Task: estimate the r2SCAN+rVV10 result for AlMe3 adsorbed on α-quartz SiO2(0001) with 9.7 F per nm² (coverage 0.70 per nm², intact) (remark: not checked against measurements; at best metastable, as a reacted form is lower in r2SCAN+rVV10).
Answer: binding energy relative to ½ Al2Me6(g) (negative = more stable than the free dimer) 0.10 eV